PBEsol predicts that a neutral Te antisite on the Se site (Te(Se)) (site 2 of 3) in trigonal ordered MoS0.25Se0.75Te (No. 156) (48 atoms per supercell, pure elements as reference) (remark: doubtful: it includes the strain energy of another functional's geometry) has a formation energy E_f of 0.50 eV.
PET-OMat-S (machine-learned potential) gives a neutral Hf vacancy in HfN (I4/mmm) (under -1% of biaxial strain in the (001) plane, 32-atom cell, Hf-rich) a formation energy E_f of 1.83 eV.
PET-OMat-S (machine-learned potential) gives a neutral C antisite on the Si site (C(Si)) in 2H-carborundum (No. 186) (36-atom cell, Si-rich growth conditions) a formation energy E_f of 3.98 eV.
rSCAN gives a neutral missing W atom (V(W)) in monoclinic NbW2Mo (No. 12) (32 atoms per supercell, pure elements as reference) (remark: doubtful: it includes the strain energy of another functional's geometry) a formation energy E_f of 4.27 eV.